DFT results

orthorhombic yttrium metaborate in Ibam, biaxially strained by -1.2% in the (100) plane / PBEsol / average electron effective mass: 0.84 m_e
TaWMo6 in Pm, -1% biaxial strain in the (001) plane / PBEsol / electronic density of states near the Fermi level (within about 0.2 eV): 0.551 states/eV per atom / elastic strain energy: 4.540 meV atom⁻¹ / ⟨σ_∥⟩ (tension positive): -4.471 GPa